First-principles data

Within r2SCAN meta-GGA, Ga at the [1-100](11-21) STGB in hcp Ru (tilt axis [1-100], boundary plane (11-21)) (solute on the Ru site 3.2 Å away from the interface plane, boundary area of 0.84 nm² per solute atom) (remark: this method missed its lab check) is found to have a segregation energy from a substitutional site in bulk Ru (negative if bound) of -0.11 eV.

Within r2SCAN meta-GGA, Hf at the coincidence boundary between Ru (0001) and trigonal α-quartz SiO2 (0001) terminated by O (substitutional at the most loosely packed Ru site, 0.82 nm² per solute, 13:4 supercell matching, rotation 13.9°, in-plane strain in SiO2 of -0.9% and -0.9%) (remark: not checked against measurements; an idealized interface, with no sites tried inside the SiO2; the solute relaxes over 1 Å off that site) is found to have a segregation energy from a substitutional site in bulk Ru (negative if bound) of -3.96 eV.